Task: estimate the r2SCAN result for orthorhombic AlBPSb in I212121.
Answer: density 4.115 g/cm³, mean distance to the nearest neighbour 2.209 Å, lattice constant a 5.378 Å, lattice constant b 5.438 Å and lattice constant c 21.03 Å

Q: What does HSE06 give for Li5NI2 in Immm?
A: The computed smallest direct gap is 3.614 eV.

Task: estimate the HSE06 result for monoclinic Cl6CsK4Rb in C2/m.
Answer: volume 35 Å³/atom

Q: What does HSE06 give for rhombohedral F6FeRb in R-3m (↑↑↓ spin order)?
A: The computed band gap is 3.6 eV.

Task: estimate the HSE06 result for tetragonal GeHg2Te4 in I-4.
Answer: volume 33 Å³/atom

Task: estimate the PBEsol result for hexagonal Bi2Hf6Zn in P-62m.
Answer: formation energy -0.2 eV/atom

Q: What does SevenNet-0 (machine-learned potential) give for orthorhombic Ag2CdPd4 in Immm (remark: without LO-TO splitting)?
A: The highest zone-center phonon frequency is 171 cm-1.

Q: What does HSE06 give for monoclinic S3Sc5SeSi in Cm (-2.4% isotropic strain within the (010) plane)?
A: The computed band gap is 0.0 eV.